Calculated properties

Crystal & Space group & System & Theory & Magnetic moment of N [μB] & Magnetic moment of O [μB] \\
\hline
Co & Fm-3m, #225 & interstitial-interstitial N–O complex, 108-site supercell, pair separation 3.65 Å, 1 common host neighbor, N coordinated by 6 Co and O by 6 Co & r2SCAN & 0.02 & 0.16 \\